Calculated properties

monoclinic hafnium dioxide, point defect Mn_Hf, charge -2, spin 5/2, about C1 symmetry, nucleus: O with 3 Hf at 2.10 to 2.19 Å and 1 Mn at 2.22 Å, 2.22 Å from the atom with the most spin, mean of 2 alike / DFT-HSE06 / isotropic part of the ¹⁷O hyperfine tensor -6.11 MHz / anisotropic ¹⁷O hyperfine coupling constant b (A∥ = a + 2b) -0.97 MHz / e²qQ/h for ¹⁷O -0.63 MHz / nuclear quadrupole coupling asymmetry η 0.75 / net spin within the atom's Voronoi cell 0.036 electrons / s-orbital spin population in the atom's PAW sphere 0.003 electrons
alpha-quartz SiO2 (P3221), Sn on Si's site next to a vacancy of O, charge -1, spin 1/2, about C1 symmetry, nucleus: O with 1 Si at 1.57 Å and 1 Sn at 2.04 Å, 2.04 Å from the atom with the most spin / r2SCAN on HSE06 geometries (remark: in a test radical the isotropic part was over 25% off the all-electron value) / isotropic part of the ¹⁷O hyperfine tensor -121 MHz / anisotropic ¹⁷O hyperfine coupling constant b (A∥ = a + 2b) -14.1 MHz